* free pair of neutral barium atoms, energies in the center-of-mass system, collision at zero impact parameter, lowest state found: scalar-relativistic ωB97M-V (remark: not checked against measurements) distance of closest approach (at 1 eV) 3.005 Å, distance of closest approach (at 3 eV) 2.482 Å, distance of closest approach (at 10 eV) 2.102 Å, distance of closest approach (at 30 eV) 1.761 Å, distance of closest approach (at 100 eV) 1.385 Å, distance of closest approach (at 300 eV) 1.045 Å
* isolated neutral Ne–Tc atom pair, energies in the center-of-mass system, collision at zero impact parameter, lowest state found: scalar-relativistic Hartree-Fock (remark: not checked against measurements) distance of closest approach (at 1000 eV) 0.477 Å, distance of closest approach (at 3000 eV) 0.3115 Å